First-principles data

Q: What does GGA-PBEsol give for a neutral vacant N site (next to 2 Hf and 4 Zr) in ordered Hf$_{0.25}$Zr$_{0.75}$N (P$\bar{1}$) (32-atom simulation cell)?
A: The electronic density of states near the Fermi level (within about 0.4 eV) is 0.323 states/eV per atom.

Q: What does GGA-PBE give for a neutral vacant B site (site 1 of 3) in yttrium tetraboride (P4/mbm) (40-atom simulation cell)?
A: The electronic density of states near the Fermi level (within about 0.4 eV) is 0.176 states/eV per atom.

Q: What does LDA give for a Zn-on-Cu substitution (site 2 of 2) in famatinite Cu$_{3}$SbS$_{4}$ (8.33% Zn doping)?
A: The electronic density of states near the Fermi level (within about 0.4 eV) is 0.322 states/eV per atom.

Task: estimate the GGA-PBEsol result for W$_{2}$ReO$_{9}$ (Cmmm).
Answer: electronic density of states near the Fermi level (within about 0.4 eV) 0.137 states/eV per atom

Task: estimate the PW91 result for a Sn-on-Al substitution (next to 8 Al and 4 Mo) in NbMoAl$_{6}$ (P4/mmm) (on 1 of 24 sublattice sites).
Answer: electronic density of states near the Fermi level (within about 0.4 eV) 0.383 states/eV per atom

Task: estimate the GGA-PBE result for an In-on-Si substitution (site 1 of 8) in Si$_{8}$C$_{7}$Ge (Pm) (on 1 of 16 sublattice sites).
Answer: electronic density of states near the Fermi level (within about 0.4 eV) 0.016 states/eV per atom

Q: What does PBE+D3(BJ) give for a Zn-on-Au substitution in gold diantimonide (Pa$\bar{3}$) (12.5% Zn doping)?
A: The electronic density of states near the Fermi level (within about 0.4 eV) is 0.406 states/eV per atom.

Task: estimate the RPBE result for a neutral vacant Sn site (site 2 of 2) in ordered Ge$_{0.75}$Sn$_{0.25}$ (P3m1) (32-atom simulation cell).
Answer: electronic density of states near the Fermi level (within about 0.4 eV) 0.239 states/eV per atom

Task: estimate the LDA result for a Sb-on-Pt substitution in VPtS$_{4}$ (P$\bar{3}$m1) (on 1 of 4 sublattice sites).
Answer: electronic density of states near the Fermi level (within about 0.4 eV) 0.598 states/eV per atom, spin polarization near the Fermi level 46.86 %, net spin magnetic moment per cell 4.79 μB and maximum local spin moment 1.144 μB

Task: estimate the RPBE result for a Li-on-Ni substitution (site 1 of 6) in MnFe$_{2}$Pt$_{3}$Ni$_{6}$ (Pmm2) (16.7% Li doping).
Answer: electronic density of states near the Fermi level (within about 0.4 eV) 0.763 states/eV per atom, spin polarization near the Fermi level -30.36 %, net spin magnetic moment per cell 13.47 μB and maximum local spin moment 3.490 μB

Task: estimate the GGA-PBEsol result for Cl substituting for Se (next to 4 Cd and 2 Mg) in Mg2SnCdSe4 (P4/mmm) (12.5% Cl) (remark: doubtful).
Answer: electronic density of states near the Fermi level (within about 0.4 eV) 0.169 states/eV per atom

Q: What does WC give for Si$_{4}$Ge$_{2}$CSn (P3m1)?
A: The electronic density of states near the Fermi level (within about 0.4 eV) is 0.190 states/eV per atom.

Q: What does GGA-PBE give for a Pb-on-In substitution in Ag$_{3}$In (C2/m) (25% Pb doping)?
A: The electronic density of states near the Fermi level (within about 0.4 eV) is 0.305 states/eV per atom.

Q: What does r²SCAN give for a neutral Ta antisite on the Nb site in ordered Ta$_{0.5}$Nb$_{0.5}$C (P$\bar{6}$m2) (32-atom simulation cell) (remark: doubtful: the k-mesh, or the interpolation on it, may be too coarse)?
A: The electronic density of states near the Fermi level (within about 0.4 eV) is 0.363 states/eV per atom.

Q: What does GGA-PBEsol give for a Ta-on-Nb substitution in NbSiC$_{2}$ (P6$_{3}$mc) (on 1 of 8 sublattice sites)?
A: The electronic density of states near the Fermi level (within about 0.4 eV) is 0.391 states/eV per atom.

Task: estimate the PBE+D3(BJ) result for a Bi-on-Ta substitution in 1T-tantalum disulphide (25% Bi doping).
Answer: electronic density of states near the Fermi level (within about 0.4 eV) 0.336 states/eV per atom

Task: estimate the GGA-PBEsol result for Nb$_{6}$SnPb (Pm$\bar{3}$) (remark: doubtful).
Answer: electronic density of states near the Fermi level (within about 0.4 eV) 1.042 states/eV per atom

Task: estimate the r²SCAN result for a neutral Ta antisite on the Co site in Ta$_{4}$Co$_{2}$N (Fd$\bar{3}$m) (28-atom simulation cell).
Answer: electronic density of states near the Fermi level (within about 0.4 eV) 0.812 states/eV per atom

Task: estimate the r²SCAN result for neutral interstitial B in yttrium hexaboride (Pm$\bar{3}$m) (28-atom simulation cell).
Answer: electronic density of states near the Fermi level (within about 0.4 eV) 0.091 states/eV per atom

Q: What does GGA-PBE give for a Sb-on-Si substitution (next to 6 Si, 1 Ti, 3 W and 2 Zr) in ZrW$_{2}$TiSi$_{4}$ (Pmm2) (on 1 of 16 sublattice sites)?
A: The electronic density of states near the Fermi level (within about 0.4 eV) is 0.550 states/eV per atom.

Task: estimate the PBE+D3(BJ) result for a neutral H interstitial in molybdenum(IV) telluride (P2$_{1}$/m) (24-atom simulation cell).
Answer: electronic density of states near the Fermi level (within about 0.4 eV) 0.390 states/eV per atom

Task: estimate the GGA-PBE result for a neutral Cl-on-Ge antisite in Zr2Ge2PCl (P4mm) (24-atom cell).
Answer: electronic density of states near the Fermi level (within about 0.4 eV) 0.367 states/eV per atom

Q: What does rVV10 give for platinum incorporated on the ruthenium sublattice in ordered RuCl1.5Br1.5 (No. 38) (1 out of 8) (remark: doubtful)?
A: The electronic density of states near the Fermi level (within about 0.4 eV) is 0.584 states/eV per atom.

Q: What does GGA-PBEsol give for Pd substituting for Co (site 3 of 4) in Fe3Co4 (I4mm) (25% Pd) (remark: doubtful)?
A: The electronic density of states near the Fermi level (within about 0.4 eV) is 1.002 states/eV per atom, the spin polarization near the Fermi level is -61.59 % and the net spin magnetic moment per cell is 13.58 μB.

Task: estimate the GGA-PBE result for CaGa (Cmcm).
Answer: electronic density of states near the Fermi level (within about 0.4 eV) 0.504 states/eV per atom

Task: estimate the GFN1-xTB (tight binding) result for a neutral vacant Si site (site 1 of 4) in GeSi$_{4}$C$_{4}$Sn (P3m1) (30-atom simulation cell).
Answer: electronic density of states near the Fermi level (within about 0.4 eV) 0.074 states/eV per atom

Q: What does GGA-PBE give for an Ag-on-Pt substitution in NiAs-type PtSb (on 1 of 16 sublattice sites)?
A: The electronic density of states near the Fermi level (within about 0.4 eV) is 0.491 states/eV per atom.

Q: What does GGA-PBE give for a neutral O interstitial in ordered Sn$_{0.1}$Ge$_{0.6}$Si$_{0.3}$ (R3m) (30-atom simulation cell) (remark: doubtful: it relaxed to a cell whose proportions differ from the given one's by over 8%)?
A: The electronic density of states near the Fermi level (within about 0.4 eV) is 0.065 states/eV per atom.

Q: What does GGA-PBEsol give for a neutral vacant Hf site (site 1 of 2) in Hf$_{3}$CN$_{2}$ (C2/m) (30-atom simulation cell)?
A: The electronic density of states near the Fermi level (within about 0.4 eV) is 0.205 states/eV per atom.

Q: What does GGA-PBE give for a neutral vacant Nb site (6-fold site) in Ta$_{4}$Nb$_{2}$CN$_{5}$ (Pm) (24-atom simulation cell)?
A: The electronic density of states near the Fermi level (within about 0.4 eV) is 0.280 states/eV per atom.

Q: What does rev-vdW-DF2 give for a Te-on-S substitution (next to 3 Ta) in TaMoS$_{4}$ (P$\bar{6}$m2) (on 1 of 16 sublattice sites)?
A: The electronic density of states near the Fermi level (within about 0.4 eV) is 0.323 states/eV per atom.

Task: estimate the rev-vdW-DF2 result for a Cd-on-Sb substitution in Ge$_{2}$SbAuTe$_{5}$ (P3m1) (on 1 of 4 sublattice sites).
Answer: electronic density of states near the Fermi level (within about 0.4 eV) 0.495 states/eV per atom